DFT results

r²SCAN+D3(BJ) predicts that ReNbTaS₆ [Cm, No. 8] has a density of states within about 0.2 eV of the Fermi level of 0.246 states/eV per atom. PBEsol+SOC gives RhTa [Pm-3m, No. 221] (on the lattice of ScRh) a density of states within about 0.2 eV of the Fermi level of 1.474 states/eV per atom. DFT-r2SCAN predicts that NbMoRuCo [F-43m] has a density of states within about 0.2 eV of the Fermi level of 0.884 states/eV per atom, a mean Fermi velocity of 3.268 10⁵ m/s, a spin polarisation near the Fermi level of 3.99 % and a largest spin moment on one atom of 1.949 μB. mBEEF predicts that LiIr2NaO6 [R3] has a density of states within about 0.2 eV of the Fermi level of 0.544 states/eV per atom. AM05 gives Ga₃Zn [P4/mmm, No. 123] (+1.5% uniaxial strain along [110]) a density of states within about 0.2 eV of the Fermi level of 0.400 states/eV per atom and a mean Fermi velocity of 11.83 10⁵ m/s. DFT-r2SCAN gives AgGe₂As₃ [Imm2, No. 44] a density of states within about 0.2 eV of the Fermi level of 0.126 states/eV per atom. DFT-HSE06 predicts that AuNb₃ [P4/nmm, No. 129] has a density of states within about 0.2 eV of the Fermi level of 0.693 states/eV per atom. DFT-PBEsol gives In₂AgAu₂Co [R3m, No. 160] (remark: doubtful: it relaxed to a cell whose proportions differ from the given one's by over 8%) a density of states within about 0.2 eV of the Fermi level of 0.896 states/eV per atom, a spin polarisation near the Fermi level of -54.87 % and a largest spin moment on one atom of 1.733 μB. DFT-r2SCAN predicts that BiZnCaSb [I4/mmm, No. 139] (+1% biaxial strain in the (100) plane) has a density of states within about 0.2 eV of the Fermi level of 0.123 states/eV per atom, an energy relative to the unstrained cell of 1.156 meV/atom and a mean in-plane stress, positive in tension of 0.677 GPa. DFT-PBEsol gives Ta2Ir5Co [Amm2] (+1% biaxial strain in the (001) plane) a density of states within about 0.2 eV of the Fermi level of 0.470 states/eV per atom, an energy relative to the unstrained cell of 5.856 meV/atom and a mean in-plane stress, positive in tension of 6.591 GPa. DFT-PBEsol predicts that NiPdPtFe [I-4m2, No. 119] has a density of states within about 0.2 eV of the Fermi level of 0.984 states/eV per atom, a mean Fermi velocity of 2.789 10⁵ m/s, a spin polarisation near the Fermi level of -47.37 %, a largest spin moment on one atom of 3.030 μB, a magnetocrystalline anisotropy (positive for an easy axis) of 0.333 meV/atom and a magnetocrystalline anisotropy per volume (positive for an easy axis) of 4.106 MJ/m³. DFT-PBEsol predicts that Ru₈Si [I4/mmm, No. 139] (+2.4% uniaxial strain along [110]) has a density of states within about 0.2 eV of the Fermi level of 0.941 states/eV per atom, an energy relative to the unstrained cell of 7.643 meV/atom and a uniaxial stress, positive in tension of 7.589 GPa. DFT-PBEsol gives AlPbCu₂Co₂Ti₂ [P-4m2, No. 115] a density of states within about 0.2 eV of the Fermi level of 0.610 states/eV per atom. DFT-PBEsol gives Sn₂Ru [P4/mmm, No. 123] a density of states within about 0.2 eV of the Fermi level of 0.507 states/eV per atom, a mean Fermi velocity of 2.946 10⁵ m/s, a shear modulus (Hill average) of 50.42 GPa, a Young's modulus (Hill average) of 131.5 GPa, an elastic constant C11 of 200.6 GPa and an elastic constant C12 of 66.70 GPa. revTPSS predicts that Pu [Fddd, No. 70] (+2.4% biaxial strain in the (010) plane) has a density of states within about 0.2 eV of the Fermi level of 2.150 states/eV per atom and a mean Fermi velocity of 2.391 10⁵ m/s. DFT (LDA) gives ZnCuTe₂ [P3m1, No. 156] a density of states within about 0.2 eV of the Fermi level of 0.503 states/eV per atom and a mean Fermi velocity of 4.634 10⁵ m/s. DFT-HSE06 predicts that IrBa₂O₆ [Fm-3m, No. 225] (+4.5% biaxial strain in the (110) plane) (remark: doubtful: the cell isn't fully relaxed) has a density of states within about 0.2 eV of the Fermi level of 0.562 states/eV per atom, an energy relative to the unstrained cell of 15.90 meV/atom and a mean in-plane stress, positive in tension of 3.736 GPa. DFT-PBEsol gives Pd6BiAs [R-3m] (+1.5% uniaxial strain along [0001], other dimensions held) a density of states within about 0.2 eV of the Fermi level of 0.619 states/eV per atom, an energy relative to the unstrained cell of 2.538 meV/atom and a uniaxial stress, positive in tension of 3.308 GPa. DFT-r2SCAN predicts that Ti2Fe2RhPtAl2 [P-4m2] (remark: doubtful) has a density of states within about 0.2 eV of the Fermi level of 0.318 states/eV per atom, a spin polarisation near the Fermi level of 98.29 % and a largest spin moment on one atom of 1.143 μB. TASK gives IrNi4 [I4/mmm] a density of states within about 0.2 eV of the Fermi level of 1.319 states/eV per atom, a spin polarisation near the Fermi level of -62.85 % and a largest spin moment on one atom of 0.779 μB. DFT-HSE06 gives Ir2Te [P63/mmc] a density of states within about 0.2 eV of the Fermi level of 0.566 states/eV per atom, a shear modulus (Hill average) of 66.70 GPa, a Young's modulus (Hill average) of 180.8 GPa, an elastic constant C11 of 283.0 GPa, an elastic constant C12 of 184.6 GPa and an elastic constant C13 of 159.9 GPa. PBEsol+SOC gives EuMnAlIn2 [P4/mmm] a density of states within about 0.2 eV of the Fermi level of 1.018 states/eV per atom, a largest spin moment on one atom of 6.583 μB and a largest orbital moment on one atom, in size of 0.233 μB. vdW-DF-cx gives AgCrZr₂ [P4/mmm, No. 123] (+1% biaxial strain in the (001) plane) a density of states within about 0.2 eV of the Fermi level of 1.067 states/eV per atom and a mean Fermi velocity of 2.919 10⁵ m/s. WC predicts that Mo₂NbS₄ [C2/m, No. 12] has a density of states within about 0.2 eV of the Fermi level of 0.438 states/eV per atom.